First-principles data

At the DFT (PBEsol) level, ordered Hg<sub>0.8</sub>Zn<sub>0.2</sub>Se(11-20) [R3m] (thickness t = 6.4 Å) shows an ionization potential of 5.4 eV.